Simulation summary

crystal & symmetry & theory & volume [Å³/atom] \\
\hline
TaVGe$_{2}$ & Cmcm, orthorhombic & r2SCAN & 16 \\